Computed values

amorphous HfO2 surface bearing 6.7 OH groups per nm², (cyclopentadienyl)tris(dimethylamido)hafnium adsorbed on a full inhibitor layer of trimethoxy(phenyl)silane (bound by SiPh(OMe)3 + H* → SiC8H11O2* + CH4O; 2.5 per nm²), 1.19 nm² cell, gas at 10 Pa by transition-state theory on r2SCAN+rVV10 (remark: not checked against measurements; one patch of a glass that a learned potential made; with estimated vibrations) → log10 of the equilibrium fractional coverage by the intact molecule at 250 °C, ignoring reactions -8.5
clean (110) surface of tungsten, tricarbonyl(trimethylenemethane)ruthenium adsorbed on a full inhibitor layer of butanethiol (bound by BuSH → C4H9S* + ½ H2; 6.1 per nm²), less one molecule per cell,, 1.48 nm² cell, gas at 10 Pa by transition-state theory on r2SCAN+rVV10 (remark: not checked against measurements; the reference layer relaxed to a lower form; with estimated vibrations) → log10 of the equilibrium fractional coverage by the intact molecule at 250 °C, ignoring reactions -8.8